{"compound": "gaseous methanesulfonic acid (MeSO3H)", "system": "C atom (bonded to 3 H and S), free molecule", "method": "all-electron r2SCAN ΔSCF on r2SCAN+rVV10 geometries", "core-level C 1s binding-energy shift (relative to C bonded to 4 H in gaseous CH4) [eV]": 1.28}
{"compound": "SiO2 on the polar faces of 4H-SiC (model 4)", "system": "C atom (bonded to 1 H at 1.09 Å and 3 C at 1.63 to 1.65 Å; bonded to the added H; 0.9 Å into the 4H-SiC from the interface at the Si face (0001) of 4H-SiC) at a regular C-C bond with added 2 H (charge +2; 0.1 Å into the 4H-SiC from the interface at the Si face (0001) of 4H-SiC) in a stack", "method": "HSE06 ΔSCF", "remark": "atoms' shifts narrowly missed their lab check; one small model of the interface; a bond of the stack has broken; the named bond stays whole, and another breaks", "core-level C 1s binding-energy shift (relative to the same atom without the defect) [eV]": 0.95}
{"compound": "a-Al2O3 with F coverage of 7.2 nm⁻²", "system": "C atom (bonded to 3 H and Al; one of 2 alike) of intact adsorbed AlMe2(OiPr), adsorbate coverage of 0.90 per nm²", "method": "HSE06 ΔSCF on r2SCAN+rVV10 geometries", "remark": "not checked against measurements; one small patch, and a learned potential made the glass; the surface is metastable, as it has a lower form; a bond of the surface opens", "core-level C 1s binding-energy shift (relative to C bonded to 3 H and Al in gaseous AlMe2(OiPr)) [eV]": -0.45}
{"compound": "clean Ir(111)", "system": "C atom (in C5H4; bonded to H and 2 C, and to Ir of the surface; C-C 1.42 to 1.48 Å, C-surface Ir 2.32 Å; one of 2 alike) of the adsorbed product of the step C5H5* → C5H4* + H* (earlier: Cp is adsorbed alone), adsorbate coverage of 0.98 per nm²", "method": "r2SCAN ΔSCF on r2SCAN+rVV10 geometries", "remark": "not checked against measurements; the product may have lower forms", "core-level C 1s binding-energy shift (relative to C bonded to H and 2 C in gaseous CpH, C-C 1.35 to 1.46 Å, after adding the adsorbate-free surface's work function) [eV]": -0.56, "initial-state part of the C 1s shift (relative to C bonded to H and 2 C in gaseous CpH, C-C 1.35 to 1.46 Å, after adding the adsorbate-free surface's work function) [eV]": 2.61, "final-state (screening) part of the C 1s shift (relative to C bonded to H and 2 C in gaseous CpH, C-C 1.35 to 1.46 Å, after adding the adsorbate-free surface's work function) [eV]": -3.17}